Calculated properties

Formula & System & Functional & Remark & Total spin moment in charge state -1 [μB] & Length of the shortest bond formed by the F atom, with W, charge state -1 [angstrom] & IAO charge of the F atom, charge state -1 [e] \\
\hline
near-interface V_S–F defect in an a-HfO2/ML WS2 stack & 1.5 Å into the monolayer WS2 from interface 1 & HSE06+D3(BJ) & one site in one model & 0.00 & 2.131 & -0.52 \\